TaCo3Ga2 (space group P4/mmm) by r2SCAN + SOC => MAE density 0.36 MJ/m³, E_MCA 0.056 meV per magnetic atom
KBe2(BO3)F2 (space group R-3c), at 300 K by DFT (r2SCAN) => a-axis lattice thermal conductivity of a single 100 nm grain 4.7 W/m·K, intragrain lattice thermal conductivity along b for a grain size of 100 nm 4.7 W/m·K, c-axis lattice thermal conductivity of a single 100 nm grain 1.1 W/m·K
Rb2USi4O12 (space group P-1), at 300 K by DFT (r2SCAN) => anharmonic linewidth/frequency (heat-capacity-weighted, %) 4.2
Nb₃ScMg₂N₆ (space group C2/m) by DFT (r2SCAN) => daylight transmission at 10 nm thickness 64 %
Cu₃YPb₂Ba₂O₈ (space group P222₁) by DFT (r2SCAN) => lowest magnon velocity 1.1 km s⁻¹
molybdenum disilicide-structured tungsten disilicide (001)/titanium nitride (001) interface by r2SCAN+rVV10 => contact angle θ 73 °
PuNI (space group P4/nmm) by r2SCAN+rVV10 => occupation n_6d per Pu atom 1.6, centre of gravity of the occupied Pu 6d states with respect to the top of the valence band -3.61 eV, occupation n_5f per Pu atom 5.0, centre of gravity of the occupied Pu 5f states with respect to the top of the valence band -1.69 eV, occupation n_2p per N atom 3.7, centre of gravity of the occupied N 2p states with respect to the top of the valence band -3.14 eV
U₃Cs₄S₁₀ (space group Cmcm) by r2SCAN+rVV10 => mean Bader charge on cesium atoms 0.82 e, mean Bader charge on uranium atoms 2.17 e, mean Bader charge on sulfur atoms -0.98 e
Al₂InAg₃Se₆ (space group I4̄) by r2SCAN + SOC (remark: The undoped crystal's own electrons and holes change the coefficient by 10 μV/K or more up to 10¹⁸ per cm³ at 900 K, and the second set's often at heavier doping and lower temperature too. Those values hang on the gap, and on giving electrons and holes the same relaxation time. r2SCAN usually makes a gap too narrow. HSE06 gives these bands a gap of 1.75 eV) => equilibrium electron-hole pair density of the undoped crystal at 600 K 1.8e+14 cm⁻³
L12 Pt3Pb (space group Pm-3m) by DFT (r2SCAN) => V_zz at the Pt nucleus -17.4 ×10²¹ V/m², EFG asymmetry parameter η at the Pt site 0.00
scandium monosilicide on an AlGaSb₂(001) substrate by r2SCAN with HSE06 band edges (remark: this method failed a lab check: a barrier's change between two contacts on one III–V crystal; this method failed a lab check: a barrier's change between two nitrides or other such compounds on Si or Ge) => n-type Schottky barrier 0.41 eV, p-type Schottky barrier 0.44 eV
Cr2Co3Ni3 (space group Pmmm) by r2SCAN + SOC => MAE density 0.38 MJ/m³, E_MCA 0.042 meV per magnetic atom